Within r2SCAN meta-GGA, HfVMo$_2$N$_4$ (P3m1) ((0001)-plane biaxial strain: -0.5%) (remark: doubtful: the average over energy may be far from the value at the Fermi level itself, and can even change the other way) is found to have a density of states within about 0.2 eV of the Fermi level of 0.440 states/eV per atom.
TaAgZn6 (P4/mmm) was studied in HSE06 hybrid DFT, where its density of states within about 0.2 eV of the Fermi level equals 0.279 states/eV per atom.
Within DFT-LDA, HfZr2N (Cmmm) is found to have a density of states within about 0.2 eV of the Fermi level of 0.518 states/eV per atom and a mean Fermi velocity of 3.889 10⁵ m/s.
Within vdW-DF-C09, TlGaSTe (P3m1) ((0001)-plane biaxial strain: +2%) is found to have a density of states within about 0.2 eV of the Fermi level of 0.108 states/eV per atom, an energy relative to the unstrained cell of 3.814 meV/atom and a mean in-plane stress, positive in tension of 1.105 GPa.
Ca$_2$AgGe$_2$ (C2/m) (same cell size and shape as Ca$_2$CuGe$_2$) was studied in GGA-PBEsol, where its density of states within about 0.2 eV of the Fermi level equals 0.302 states/eV per atom.
Cu3Ag2Sn (Amm2) was studied in r2SCAN meta-GGA, where its density of states within about 0.2 eV of the Fermi level equals 0.288 states/eV per atom.
Within DFT-LDA, Sr$_2$PtAl (R3m) is found to have a density of states within about 0.2 eV of the Fermi level of 0.813 states/eV per atom and a mean Fermi velocity of 3.948 10⁵ m/s.
Within r2SCAN meta-GGA, Mg$_3$Cu$_2$In$_2$ (R$\bar{3}$m) is found to have a density of states within about 0.2 eV of the Fermi level of 0.268 states/eV per atom, a shear modulus (Hill average) of 24.77 GPa, a Young's modulus (Hill average) of 65.46 GPa, an elastic constant C11 of 120.3 GPa, an elastic constant C12 of 71.57 GPa and an elastic constant C13 of 28.36 GPa.
Hf$_6$CoGa$_2$ (P$\bar{6}$2m) (at 16 GPa) was studied in r2SCAN meta-GGA, where its density of states within about 0.2 eV of the Fermi level equals 0.944 states/eV per atom.
Cd$_5$Sn$_3$ (P4/mmm) was studied in GGA-PBEsol, where its density of states within about 0.2 eV of the Fermi level equals 0.379 states/eV per atom.
LaTiNi$_2$Ge$_2$ (P$\bar{3}$m1) was studied in HSE06 hybrid DFT, where its density of states within about 0.2 eV of the Fermi level equals 0.360 states/eV per atom.
Within N12, HfCu$_6$Sb (P4/mmm) (same cell size and shape as HfNi$_6$Sb) is found to have a density of states within about 0.2 eV of the Fermi level of 0.390 states/eV per atom.